Computed values

## Ag5PO4F2 [Amm2, #38], -3% [100] uniaxial strain
DFT-PBEsol results
volume: 13.5 Å³ per atom

## Ca3Cu2Hg2P4 [P-3m1, #164]
PET-OMAD-S (machine-learned potential) results
formation energy: -0.64 eV per atom

## BeCd2S2Se [I4mm, #107]
DFT-PBEsol results
volume: 18.6 Å³ per atom

## ScBi2Se4 [R-3m, #166]
DFT (r2SCAN) results
density of states within about 0.2 eV of the Fermi level: 0.439 states/eV per atom